DFT results

[rigid-ion Morse (force field)] Mg4SnSiO8 in F-43m: polycrystalline shear modulus in the Voigt-Reuss-Hill approximation = 57.55 GPa, aggregate Young's modulus Y (VRH) = 153.0 GPa, Γ-point frequency of the computational cell's topmost phonon branch = 893.9 cm⁻¹, VRH Poisson's ratio = 0.329, aggregate compressional wave velocity V_P = 7.429 km s⁻¹, isotropic aggregate V_S = 3.748 km s⁻¹
[LDA] B2NP in No. 115: directional harmonic mean hole mass ⟨1/m_h*⟩⁻¹ = 0.242 mₑ, polycrystalline shear modulus in the Voigt-Reuss-Hill approximation = 223.4 GPa, aggregate Young's modulus Y (VRH) = 513.2 GPa, single-crystal elastic constant C11 = 541.0 GPa, single-crystal elastic constant C12 = 42.35 GPa